Within ωB97M-V/C-PCM//B3LYP-D4, the acid-hydrolytic rupture of the Si–N linkage of SiF$_{3}$-NHSi(NH$_{2}$)$_{3}$ (a molecular model of silicon nitride) by H$_{3}$O⁺ in aqueous media (3 further explicit waters, etchant at 1 mol/L, associative path) (remark: this method missed its lab check; the change with temperature is unreliable; ωB97M-V's Si-N barriers are far below those from measured etch rates) is found to have a lg(k/s⁻¹) per bond from Eyring theory at 80 °C and c(etchant) = 1 mol/L of 7.0 and a lg(k/s⁻¹) per bond from Eyring theory at 160 °C and c(etchant) = 1 mol/L of 8.0.

Within r2SCAN, an excess Mg atom in borophosphosilicate glass with B/Si = 3/14 and P/Si = 2/14 (charge +1, mean over cells' lowest sites) (remark: the glass is a bond-switching model; charge or spin leaves the guest in some cells; an electronic state is unsure) is found to have a QTAIM charge of Mg of 1.79 e and a net magnetic moment (spin) of 1 Bohr magnetons.

the gas-phase dissociative electron attachment e⁻ + Ru(MeCp)H → RuH⁻ + MeCp was studied in CCSD(T)//ωB97X-D3(BJ) (remark: not checked against measurements; some of this molecule's thresholds have a large triples correction), where its thermodynamic energy threshold E$_{thr}$ at 0 K equals 3.37 eV.

The band of the bend of NH bonded to three Al (the highest in wavenumber of 4 such; one mode per cell) at the reacting site after the step N-H* + HfCl4 → N-HfCl3* + HCl on AlN(10-10), with one NH2 on each top Al and one H on each top N (0.9 nm² cell) was studied in r2SCAN+rVV10 (remark: not checked against measurements; noisy force constants; the product may have lower forms), where its per-cell infrared absorption intensity for light polarized normal to the surface equals 0.3 km/mol.

Within transition-state theory on RPBE with r2SCAN+rVV10's prefactor, one Al adatom on Al(111) with substitutional Pd at x = 0.25 in the first atomic layer (remark: not checked against measurements; the added element's arrangement is assumed) is found to have a hopping rate per path in the easiest direction at 25 °C of 18000 s⁻¹, a hopping rate per path in the easiest direction at 100 °C of 950000 s⁻¹, a hopping rate per path in the easiest direction at 250 °C of 9e+07 s⁻¹ and a hopping rate per path in the easiest direction at 400 °C of 1.1e+09 s⁻¹.

Within HSE06, Nb at the Ga position (Nb$_{\mathrm{Ga}}$) in wurtzite GaN (charge +1, spin 1/2, about C1 symmetry, nucleus: Ga with 4 N at 1.92 to 1.97 Å, 3.24 Å from the atom with the most spin) (remark: the isotropic part lacks core polarization) is found to have a ⁶⁹Ga isotropic hyperfine coupling of 81.5 MHz and a Ga-69 dipolar hyperfine constant A$_{dip}$ (A∥ = A$_{iso}$ + 2A_dip) of 3.86 MHz.

Within r2SCAN+rVV10, the ligand transfer F* + Al(NMe2)3 → NMe2* + AlF(NMe2)2, which hands NMe2 to a top La atom (originally bonded to 9 F) on LaF$_{3}$(0001) surface (1.33 nm² cell) (remark: this method missed its lab check on barriers; a lower path may exist; no saddle was found; the barrier may be largely the molecule's release from another site) is found to have an activation energy from the adsorbed state of 2.83 eV and an overall activation energy with desorption included, taken as the largest climb from any state to a later one of 2.83 eV.

The La-Cu pair (La$_{\mathrm{Al}}$–Cu$_{\mathrm{i}}$) in alpha-Al$_{2}$O$_{3}$ (space group R-3c, rhombohedral) (charge +3, spin 1, about C1 symmetry, nucleus: Al with 6 O at 1.80 to 1.98 Å and 1 Cu at 2.27 Å, 2.27 Å from the atom with the most spin) was studied in DD-PBE0 on HSE06 geometries, where its e²qQ/h of ²⁷Al equals -1.00 MHz and its atomic spin population (Voronoi partitioning) equals -0.007 electrons.

The reaction O-WF5* + AlMe3 → O-WMeF4* + AlMe2F (ligand swap with a co-reactant; following O-H* + WF6 → O-WF5* + HF; the grafted W is bonded to one O of the surface) on α-cristobalite SiO2(101) with 4.9 single silanols per nm² (1.63 nm² cell) was studied in HSE06-D3(BJ)//r2SCAN+rVV10 with a ωB97M-V cluster correction (remark: not checked against measurements; a higher saddle may lie on the way; a lower path may exist), where its activation energy from the adsorbed state equals 1.02 eV, its transition state energy with respect to the isolated reactants equals -0.07 eV and its reverse reaction barrier relative to the adsorbed product state equals 0.64 eV.

Within HSE06 ΔSCF on r2SCAN+rVV10 geometries, a Cl atom (in Cl3Ti; bonded to Ti) of reacted TiCl4 (split into Cl3Ti (on Ge and Si) and Cl (on Si)) on clean p(2×2)-reconstructed Si$_{0.5}$Ge$_{0.5}$(100) surface with asymmetric dimers (coverage 0.82 per nm²) (remark: its lab check passed, but had no case like this; one random arrangement of the alloy; other products may be lower; less sure, as electrons probably drifted into a level that the hole pulls down) is found to have an E$_{B}$(Cl 2p3/2) (adsorbate-free surface E$_{vac}$ = 0, calibrated to one experimental line) of 203.57 eV.

The reaction Se-Se + HCl → Se-Cl + H-Se of one molecule with one Se-Se bond in non-crystalline As$_{2}$Se$_{3}$ (lowest found in a search over such bonds) was studied in r2SCAN+rVV10 (remark: this method missed its lab check on reaction energies; a learned potential made the glass; includes a settling of the glass itself), where its product-state energy with the free molecule plus empty glass as the zero of energy (negative = more stable) equals 0.22 eV.

The reaction Si-O + CH3OH → Si-OCH3 + H-O of one molecule with one Si-O bond in non-crystalline silicon oxycarbide containing 9 atom % C but no H (simulation cell Si$_{42}$C$_{10}$O$_{64}$) (at one 1.67 Å bond picked as typical, with the attacked Si bonded to 3 O and 1 C, and the leaving O to 2 Si at an angle of 131° to the bond) was studied in r2SCAN+rVV10 (remark: this method missed its lab check on reaction energies; the glass is a bond-switching model), where its G(products) − G(reactants) at 25 °C with each gas at 1 bar equals 1.16 eV, its G(products) − G(reactants) at 400 °C with each gas at 1 bar equals 1.92 eV and its G(products) − G(reactants) at 900 °C with each gas at 1 bar equals 2.89 eV.

Within RPBE on rescaled rev-vdW-DF2 geometries, subsurface interstitial F under the Si/Ti-terminated C54-TiSi$_{2}$(131) surface (axes a < b < c, the most weakly bound atom of an adsorbed layer of 9.5 F atoms/nm² (7 per cell), with the others left on the surface, most stable site up to 2.15 Å deep) (remark: the same calculation in rev-vdW-DF2 missed its lab check on pure metals; metastable, as a structure with a displaced host atom lies over 1 eV lower; reference state: metastable, as a structure with a displaced host atom lies lower) is found to have an E − E(F on surface) of 3.33 eV.

Within TASK, the Si vacancy (V_Si) near the SiO$_{2}$/4H-SiC(11-20) interface (2.3 Å into the 4H-SiC from interface 1, at a site bonded to 4 C) (remark: one site in one model; the defect moves or rebonds away from this site; its rebonding leaves an atom further out short of a bond; a broken-symmetry spin state; the same calculation in HSE06 missed its lab check) is found to have an E$_{t}$ − E$_{v}$ (+1/0), 4H-SiC of 1.69 eV.

Within r2SCAN+rVV10, a bilayer of MoSiGeN4 (N-Ge-N-Mo-N-Si-N from the bottom) on WSi2N4 with its upper layer shifted 5/12 of the cell's long diagonal from AbBcBbA AbBcBbA stacking (sites lettered from the bottom, anions in capitals, strained to a common lattice, AbBcBbA BcCaCcB is at 1/3) (remark: not checked against measurements) is found to have a relative stacking energy (reference: AbBcBbA BcCaCcB) of 8.38 meV per unit cell, an interlayer separation measured between the facing planes of atoms of 2.959 Å and a ΔV (top vacuum − bottom vacuum) of 660.5 mV.

solid Pd(C10H5F7NO)2 (C10H5F7NO has SMILES [O-]C(=Cc1ccccn1)C(F)(F)C(F)(F)C(F)(F)F) (molecular crystal, space group P21/c, 2 formula units per primitive cell) was studied in r2SCAN-D4//rev-vdW-DF2 (remark: the same calculation in rev-vdW-DF2 missed its lab check on differences between like compounds), where its enthalpy of sublimation at 298 K equals 153.8 kJ mol⁻¹.

Within rev-vdW-DF2, an ordered monolayer of the thiol C6H6S (R-SH → RS* + H*, R = phenyl, H* on a surface anion) on clean β-Ga$_{2}$O$_{3}$ (010) surface (2.91 molecules per nm², 2 per cell) (remark: not checked against measurements; the uncoated surface has a lower, rebuilt form) is found to have an energy of reaction per attached molecule starting from the unfunctionalised substrate and the gas (negative if downhill) of -2.47 eV and a grafting energy per unit area from the vapour onto the ungrafted surface (negative = favourable) of -7.2 eV/nm².

surface decomposition of CH$_{2}$C(O)CHC* to CH$_{2}$CCHC* + O* on the Al termination of Ni$_{2}$Al$_{3}$(10-11) was studied in harmonic transition-state theory on RPBE//rev-vdW-DF2, where its log10(k$_{1}$/s⁻¹), forward step, T = 200 °C equals -0.2, its log10(k$_{1}$/s⁻¹), forward step, T = 300 °C equals 2.3, its log10(k$_{1}$/s⁻¹), forward step, T = 400 °C equals 4.0 and its 300 °C reverse rate constant per site at unit coverages, log10(k/s⁻¹) equals -4.1.

Within r2SCAN+rVV10, the reaction H2(g) + Cl* → H* + HCl(g) (exchange with a surface group; the molecule's H atom bonds to the surface group's Cl atom, and the rest of the molecule stays on the surface) at a surface In atom on InSb (110) surface, otherwise clean (a neighbouring Sb bears H, 1.80 nm² cell) is found to have a d(H–Cl) at the TS (bond formed) of 1.30 Å, a transition-state interatomic distance of the H–H bond broken in the reaction of 2.20 Å, a transition-state interatomic distance of the In–Cl bond broken in the reaction of 3.05 Å and a lower bound on ν$_{imag}$ at the transition state of 23 cm^-1.

Within r2SCAN, vacancy-assisted Zr migration in MoC (space group P-6m2, hexagonal) (on Mo's site, paired with a vacancy of Mo) is found to have a Q$_{Bader}$(Zr), lowest-energy state of 1.87 e, a Zr magnetic moment in the lowest-energy configuration of 0 Bohr magnetons, a relaxation volume Ω$_{rel}$ of the lowest-energy state of 3.2 Å3, a closest Zr-C contact in the lowest-energy structure of 2.23 Å and a closest Zr-Mo contact in the lowest-energy structure of 2.83 Å.

The Ca-vacancy pair (Ca$_{\mathrm{Hf}}$–V$_{\mathrm{O}}$) in monoclinic HfO$_{2}$ (space group P2$_{1}$/c, monoclinic) (charge +1, spin 1/2, on the O site with 3 Hf at a mean 2.08 Å, about C1 symmetry, nucleus: O with 2 Hf at 1.98 to 2.06 Å and 1 Ca at 2.25 Å, 2.81 Å from the atom with the most spin) was studied in HSE06 (remark: this charge is never the stable one), where its a$_{iso}$(¹⁷O) equals -6.21 MHz, its ¹⁷O dipolar hyperfine coupling T (A∥ = a$_{iso}$ + 2T) equals -6.04 MHz, its nuclear quadrupole coupling constant of ¹⁷O equals 1.56 MHz, its EFG asymmetry parameter η equals 0.65, its atomic spin population (Voronoi partitioning) equals 0.033 electrons and its atomic s spin population ρ$_{s}$ (PAW sphere) equals 0.001 electrons.

A Zn atom (bonded to 4 O; 3.18 Å from the defect) at interstitial H (charge -1; as H on metal; nearest metals Zn at 1.7 Å, Ga at 1.8 Å, Zn at 3.1 Å, Zn at 3.2 Å and Ga at 3.2 Å) in amorphous ternary oxide containing gallium and zinc in a mole ratio of 1 to 1 was studied in r2SCAN (remark: such values missed their lab check; a learned potential made the glass; usually not the lowest form at this charge; the sign means little, as η is near 1), where its zinc-67 quadrupolar coupling C_Q equals 19.5 MHz and its EFG asymmetry parameter η equals 0.98.

A surface O atom (bonded to 3 La, and to Si of the adsorbate; 0.6 Å above the adsorbate-free surface's top heavy atom) beside intact adsorbed SiMe2(NMe2)2 on unfunctionalized (0001) face of hexagonal La$_{2}$O$_{3}$ (coverage 0.83 per nm²) was studied in r2SCAN ΔSCF on r2SCAN+rVV10 geometries (remark: its lab check passed, but had no case like this; the substrate's O line converged slowly), where its initial-state component of the O 1s binding energy shift with respect to the substrate line equals 0.68 eV.

An In atom (bonded to 6 O at 2.11 to 2.35 Å) (the higher in coupling of 2 such) in amorphous In2O3 (defect-free, quenched sample 5) was studied in LAK on r2SCAN geometries (remark: such values missed their lab check, which had only other elements; a learned potential made the glass), where its C_Q(¹¹⁵In) equals 199 MHz.

Vacancy-assisted Ta migration in Mo$_{3}$Al (space group Pm-3n, cubic) (on Mo's site, paired with a vacancy of Mo) was studied in PBEsol on r2SCAN geometries (remark: the same calculation in r2SCAN missed its lab check; an upper bound), where its diffusion activation energy at constant vacancy concentration equals 3.54 eV.

Within HSE06, a S-on-Zn antisite (S$_{\mathrm{Zn}}$) in zinc-blende ZnS (space group F-43m, cubic) (net spin 1 μB at charge +1 and 0 μB at charge 0) (remark: such values missed their lab check) is found to have an E(q = +1, R$_{eq}$ of q = 0) − E(q = +1, R$_{eq}$ of q = +1) of 0.51 eV, a HR factor, q = +1, starting at the q = 0 geometry of 32, an effective mode energy in charge state +1, one-dimensional +1/0 configuration coordinate of 14 meV, an E(q = 0, R$_{eq}$ of q = +1) − E(q = 0, R$_{eq}$ of q = 0) of 0.61 eV, a HR factor, q = 0, starting at the q = +1 geometry of 25 and an effective mode energy in charge state 0, one-dimensional +1/0 configuration coordinate of 22 meV.

Within LAK on r2SCAN geometries, an In atom (bonded to 5 O and 1 H; to 6 O without the defect; 2.27 Å from the defect) at interstitial H (charge -1; as H on metal; nearest metals In at 1.8 Å, In at 2.3 Å, In at 2.4 Å, In at 3.6 Å and In at 3.7 Å) in amorphous ternary oxide containing indium and zinc in a mole ratio of 5 to 1 (remark: such values missed their lab check, which had only other elements; a learned potential made the glass; usually not the lowest form at this charge; includes a lasting rearrangement of the glass; the sign means little, as η is near 1) is found to have a C_Q(¹¹⁵In) of -153 MHz.

Within PBEsol, diffusion of the interstitial Cu along the Σ7 (321)[-111] symmetric tilt grain boundary in rock-salt TiN (remark: not checked against measurements) is found to have a barrier height for diffusive migration along [-111] of 2.79 eV.

Within RPBE//r2SCAN+rVV10, the reaction S (adatom) + Si (top layer) → S (top layer) + Si (adatom) (an adatom's exchange into the top layer) on clean Si0.5Ge0.5(001)-2×1, strained to the lattice of Si (−2.0%) (2.36 nm² cell) (remark: not checked against measurements; its electronic state is in doubt; one random arrangement of the alloy) is found to have a forward activation energy of 1.57 eV and an energy barrier of the reverse step of 1.14 eV.

solid MnSn(C12H26N2)(C5H5)(CO)2 (C12H26N2 has SMILES CC([N-]C(C)(C)C)C(C)[N-]C(C)(C)C) (molecular crystal, space group P21/c, 4 formula units per primitive cell, an ordered model of a disordered crystal) was studied in rev-vdW-DF2, where its shortest Sn···O contact between neighbouring molecules equals 3.45 Å.

Within HSE06, an As vacancy near the Al$_{2}$O$_{3}$/GaAs(001) interface with As termination (3.6 Å into the GaAs from interface 1, the upper As-terminated (001) face of GaAs against Al2O3, at a site bonded to 4 Ga) (remark: one site in one model; one charge is only metastable; includes a wider rearrangement of the stack; the defect moves or rebonds away from this site; this method missed its lab check; includes rebonding) is found to have a position of the vertical +2 → +1 level above the top of the valence band of GaAs of 0.56 eV, a structural relaxation energy after vertical charging, q = +2 to q = +1 of 1.08 eV and a ΔQ (+2/+1) of 16.1 amu^½ Å.

An O atom (bonded to 3 In and 1 Zn; to 4 In and 1 Zn without the defect; 2.65 Å from the defect) at interstitial H (charge -1; as a hydroxyl; nearest metals Zn at 2.3 Å, In at 2.5 Å, In at 2.7 Å, In at 2.8 Å and In at 2.9 Å) in amorphous In-Zn oxide (In:Zn = 2:1) was studied in LAK on r2SCAN geometries (remark: such values missed their lab check; a learned potential made the glass; it may ionize in a larger cell; metals trap two of the electrons, and in HSE06 such forms are almost never as stable as charge +1), where its ¹⁷O quadrupolar coupling constant C_Q equals -2.02 MHz.